Relaxed structures from a DFT study of one impact of a neutral 25 eV Ar atom on Si(100)-(2×1), with one H on each dimer atom, after 3.4 exchanges per nm² of H for F; incident along the normal, on a line that passes 1.44 Å from F 1.5 Å above the top and 1.75 Å from Si at the top

They can include metastable forms, forms that only their symmetry keeps from distorting, and reference structures, such as a clean host or a free molecule. Many lattices were held, and may come from another functional. Learned potentials proposed many of the starting structures, and made any amorphous part.

A slab (8 F, 40 H and 144 Si atoms), relaxed in r2SCAN with the first 64 atoms held:
192
Lattice="10.8715 10.8715 0 -10.8715 10.8715 0 0 0 27.1" pbc="T T F"
H 0.806 0.806 2.006
H 1.912 1.912 2.006
H -1.914 3.522 2
H 3.524 3.524 2.006
H -0.804 4.632 2
H 4.63 4.63 2.006
H -4.63 6.242 2.006
H 0.804 6.239 2
H 6.242 6.242 2.006
H -3.524 7.348 2.006
H 7.348 7.348 2.006
H 1.914 7.35 2
H -7.35 8.957 2
H -1.912 8.959 2.006
H 3.521 8.957 2
H 8.959 8.959 2.006
H -6.239 10.068 2
H -0.806 10.066 2.006
H 4.632 10.068 2
H 10.066 10.066 2.006
H -4.632 11.675 2
H 0.806 11.677 2.006
H 6.239 11.675 2
H -3.522 12.786 2
H 1.912 12.784 2.006
H 7.35 12.786 2
H -1.914 14.393 2
H 3.524 14.395 2.006
H -0.804 15.504 2
H 4.63 15.502 2.006
H 0.804 17.111 2
H 1.914 18.222 2
Si 0 0 2.928
Si -2.718 2.718 2.928
Si 2.718 2.718 2.928
Si -5.436 5.436 2.928
Si 0 5.436 2.928
Si 5.436 5.436 2.928
Si -8.154 8.154 2.928
Si -2.718 8.154 2.928
Si 2.718 8.154 2.928
Si 8.154 8.154 2.928
Si -5.436 10.872 2.928
Si 0 10.872 2.928
Si 5.436 10.872 2.928
Si -2.718 13.589 2.928
Si 2.718 13.589 2.928
Si 0 16.307 2.928
Si -1.359 1.359 4.287
Si -4.077 4.077 4.287
Si 1.359 4.077 4.287
Si -6.795 6.795 4.287
Si -1.359 6.795 4.287
Si 4.077 6.795 4.287
Si -9.513 9.513 4.287
Si -4.077 9.513 4.287
Si 1.359 9.513 4.287
Si 6.795 9.513 4.287
Si -6.795 12.231 4.287
Si -1.359 12.231 4.287
Si 4.077 12.231 4.287
Si -4.077 14.948 4.287
Si 1.359 14.948 4.287
Si -1.359 17.666 4.287
Si -2.724 5.442 5.628
Si -0.005 8.159 5.628
Si -8.16 10.878 5.628
Si 2.712 10.878 5.628
Si -5.441 13.595 5.628
Si 5.431 13.595 5.628
Si -2.724 16.313 5.628
Si -0.005 19.03 5.628
Si -0.009 2.727 5.658
Si 2.711 5.443 5.658
Si -5.444 8.162 5.658
Si 5.427 8.162 5.658
Si -2.725 10.879 5.658
Si 8.147 10.879 5.658
Si -0.009 13.598 5.658
Si 2.711 16.314 5.658
Si -1.385 4.103 7.003
Si -4.069 6.788 7
Si 1.335 6.82 7.002
Si -6.82 9.538 7.003
Si -1.351 9.504 7.001
Si 4.051 9.538 7.003
Si -9.505 12.223 7
Si 1.367 12.223 7
Si -4.101 12.255 7.002
Si 6.77 12.255 7.002
Si -6.786 14.94 7.001
Si 4.085 14.94 7.001
Si -1.385 14.974 7.003
Si -4.069 17.659 7
Si 1.335 17.691 7.002
Si -1.351 20.376 7.001
Si -2.764 2.764 8.362
Si -5.426 5.427 8.358
Si -0.041 5.477 8.36
Si -2.703 8.139 8.359
Si -8.2 8.2 8.362
Si 2.672 8.2 8.362
Si -10.862 10.863 8.358
Si -5.477 10.913 8.36
Si 0.01 10.863 8.358
Si 5.395 10.913 8.36
Si -8.139 13.574 8.36
Si -2.764 13.636 8.362
Si 2.733 13.574 8.36
Si -5.426 16.298 8.358
Si -0.041 16.349 8.36
Si -2.703 19.01 8.36
Si -1.378 1.379 9.629
Si 1.345 4.091 9.629
Si -6.814 6.815 9.629
Si 4.058 6.815 9.629
Si -4.09 9.527 9.629
Si 6.781 9.527 9.629
Si -1.378 12.251 9.629
Si 1.345 14.963 9.629
Si -4.098 4.099 9.804
Si -1.372 6.809 9.804
Si -9.534 9.535 9.804
Si 1.337 9.535 9.804
Si -6.808 12.245 9.804
Si 4.063 12.245 9.804
Si -4.098 14.971 9.804
Si -1.372 17.681 9.804
Si -0.016 2.736 10.951
Si 2.701 5.454 10.951
Si -5.452 8.171 10.951
Si 5.419 8.171 10.951
Si -2.735 10.889 10.951
Si 8.136 10.889 10.951
Si -0.016 13.607 10.951
Si 2.701 16.325 10.951
Si -2.739 5.457 11.197
Si -0.021 8.175 11.197
Si -8.174 10.893 11.197
Si 2.697 10.893 11.197
Si -5.457 13.611 11.197
Si 5.415 13.611 11.197
Si -2.739 16.329 11.197
Si -0.021 19.047 11.197
Si 1.277 1.454 12.443
Si -1.316 4.023 12.433
Si 3.982 4.161 12.442
Si 1.414 6.752 12.433
Si -4.159 6.89 12.443
Si 6.712 6.89 12.443
Si -6.751 9.458 12.433
Si 4.12 9.458 12.433
Si -1.454 9.596 12.442
Si 9.418 9.596 12.442
Si -4.022 12.188 12.433
Si 6.849 12.188 12.433
Si 1.277 12.326 12.443
Si -1.315 14.894 12.433
Si 3.982 15.032 12.442
Si 1.414 17.624 12.433
Si -0.536 0.537 13.625
Si 0.492 4.944 13.621
Si -5.971 5.972 13.625
Si 4.9 5.972 13.625
Si -4.943 10.379 13.621
Si 5.928 10.379 13.621
Si -0.536 11.408 13.625
Si 0.492 15.815 13.621
Si -2.241 2.241 13.657
Si 2.198 3.239 13.665
Si -7.676 7.677 13.657
Si 3.195 7.677 13.657
Si -3.238 8.675 13.665
Si 7.634 8.675 13.665
Si -2.24 13.113 13.657
Si 2.198 14.111 13.665
F -0.127 0.125 15.133
H -2.599 2.601 15.059
H 2.556 2.882 15.068
F 0.08 5.355 15.127
F -5.563 5.561 15.133
F 5.309 5.561 15.133
H -8.034 8.036 15.059
H 2.837 8.036 15.059
H -2.879 8.317 15.068
H 7.992 8.317 15.068
F -5.356 10.79 15.127
F 5.515 10.79 15.127
F -0.127 10.997 15.133
H -2.599 13.472 15.059
H 2.556 13.753 15.068
F 0.08 16.226 15.127

A slab after an impact (8 F, 40 H and 144 Si atoms, net moment 2 μB), relaxed in r2SCAN with the first 64 atoms held:
192
Lattice="10.8715 10.8715 0 -10.8715 10.8715 0 0 0 27.1" pbc="T T F"
H 0.806 0.806 2.006
H 1.912 1.912 2.006
H -1.914 3.522 2
H 3.524 3.524 2.006
H -0.804 4.632 2
H 4.63 4.63 2.006
H -4.63 6.242 2.006
H 0.804 6.239 2
H 6.242 6.242 2.006
H -3.524 7.348 2.006
H 7.348 7.348 2.006
H 1.914 7.35 2
H -7.35 8.957 2
H -1.912 8.959 2.006
H 3.521 8.957 2
H 8.959 8.959 2.006
H -6.239 10.068 2
H -0.806 10.066 2.006
H 4.632 10.068 2
H 10.066 10.066 2.006
H -4.632 11.675 2
H 0.806 11.677 2.006
H 6.239 11.675 2
H -3.522 12.786 2
H 1.912 12.784 2.006
H 7.35 12.786 2
H -1.914 14.393 2
H 3.524 14.395 2.006
H -0.804 15.504 2
H 4.63 15.502 2.006
H 0.804 17.111 2
H 1.914 18.222 2
Si 0 0 2.928
Si -2.718 2.718 2.928
Si 2.718 2.718 2.928
Si -5.436 5.436 2.928
Si 0 5.436 2.928
Si 5.436 5.436 2.928
Si -8.154 8.154 2.928
Si -2.718 8.154 2.928
Si 2.718 8.154 2.928
Si 8.154 8.154 2.928
Si -5.436 10.872 2.928
Si 0 10.872 2.928
Si 5.436 10.872 2.928
Si -2.718 13.589 2.928
Si 2.718 13.589 2.928
Si 0 16.307 2.928
Si -1.359 1.359 4.287
Si -4.077 4.077 4.287
Si 1.359 4.077 4.287
Si -6.795 6.795 4.287
Si -1.359 6.795 4.287
Si 4.077 6.795 4.287
Si -9.513 9.513 4.287
Si -4.077 9.513 4.287
Si 1.359 9.513 4.287
Si 6.795 9.513 4.287
Si -6.795 12.231 4.287
Si -1.359 12.231 4.287
Si 4.077 12.231 4.287
Si -4.077 14.948 4.287
Si 1.359 14.948 4.287
Si -1.359 17.666 4.287
Si -2.719 5.437 5.622
Si -5.431 8.147 5.649
Si 0.002 8.153 5.627
Si -8.151 10.87 5.622
Si 2.717 10.873 5.627
Si -5.434 13.588 5.625
Si 5.435 13.587 5.63
Si -2.719 16.309 5.626
Si -0.005 19.027 5.628
Si 0 2.718 5.653
Si 2.718 5.436 5.656
Si 5.434 8.155 5.656
Si -2.714 10.87 5.656
Si 8.153 10.871 5.658
Si 0 13.59 5.656
Si 2.712 16.31 5.658
Si -1.377 4.095 6.987
Si -4.057 6.777 6.997
Si 1.348 6.814 6.999
Si -6.808 9.516 6.981
Si -1.338 9.497 6.999
Si 4.061 9.533 6.999
Si -9.495 12.215 6.99
Si -4.09 12.245 6.995
Si 1.374 12.215 6.998
Si 6.777 12.242 7.004
Si -6.776 14.933 6.994
Si 4.091 14.935 6.996
Si -1.377 14.965 6.997
Si -4.061 17.654 6.998
Si 1.329 17.68 7.003
Si -1.349 20.366 7.005
Si -2.747 2.755 8.348
Si -0.027 5.461 8.343
Si -8.182 8.18 8.344
Si -10.843 10.849 8.346
Si -5.456 10.877 8.332
Si -8.122 13.56 8.348
Si -5.411 5.411 8.353
Si -2.682 8.12 8.353
Si 2.695 8.187 8.357
Si 0.031 10.844 8.359
Si 5.408 10.892 8.368
Si -2.746 13.619 8.355
Si 2.742 13.565 8.354
Si -5.406 16.282 8.351
Si -0.046 16.336 8.367
Si -2.704 19.001 8.37
Si -1.35 1.378 9.605
Si 1.365 4.083 9.61
Si 4.092 6.806 9.621
Si -4.072 9.503 9.616
Si -1.363 12.23 9.622
Si 1.352 14.949 9.621
Si 4.071 17.668 9.618
Si 6.782 9.505 9.659
Si -4.077 4.086 9.795
Si -1.347 6.791 9.792
Si -9.513 9.511 9.781
Si 1.367 9.516 9.807
Si -6.793 12.201 9.764
Si 4.076 12.236 9.797
Si -4.082 14.948 9.796
Si -1.389 17.663 9.82
Si 0.013 2.725 10.933
Si 2.736 5.446 10.921
Si -5.435 8.15 10.937
Si -2.713 10.86 10.938
Si 8.155 10.902 10.924
Si -0.009 13.595 10.942
Si 2.709 16.313 10.938
Si 5.423 8.144 11
Si -5.431 13.552 11.149
Si -2.71 5.439 11.184
Si 0.014 8.143 11.192
Si -8.152 10.866 11.175
Si 2.722 10.886 11.198
Si 5.432 13.599 11.186
Si -2.757 16.303 11.232
Si 0 19.031 11.172
Si 3.961 4.059 12.308
Si 1.309 1.44 12.416
Si -1.279 4.01 12.42
Si 1.461 6.718 12.427
Si -4.139 6.867 12.424
Si -6.733 9.436 12.42
Si -1.428 9.566 12.427
Si 9.461 9.616 12.383
Si -4.002 12.155 12.419
Si 6.871 12.185 12.422
Si 1.288 12.316 12.431
Si -1.306 14.873 12.436
Si 3.992 15.017 12.424
Si 1.424 17.61 12.422
Si 6.714 6.88 12.517
Si 4.135 9.464 12.465
Si -0.507 0.538 13.602
Si -2.214 2.236 13.639
Si 2.247 3.214 13.646
Si 0.537 4.908 13.611
Si -5.956 5.955 13.605
Si -3.215 8.647 13.647
Si 7.71 8.705 13.637
Si -4.921 10.349 13.607
Si 5.985 10.368 13.589
Si -0.522 11.386 13.609
Si -2.229 13.086 13.648
Si 0.499 15.809 13.618
Si 3.21 18.529 13.64
Si 3.119 7.749 13.731
Si 2.207 14.102 13.652
Si 5.095 6.506 14.234
F 5.02 5.055 14.921
H -2.568 2.594 15.043
H 2.631 2.844 15.037
H -8.013 8.016 15.043
H 2.583 8.249 15.029
H 8.138 8.368 15.02
F -0.112 0.119 15.109
F 0.127 5.317 15.118
H -2.862 8.291 15.05
F -5.321 10.751 15.119
F -0.122 10.991 15.123
H -2.585 13.437 15.052
H 2.568 13.745 15.054
F 0.079 16.232 15.121
F 5.316 16.424 15.116
F 5.63 7.404 15.47
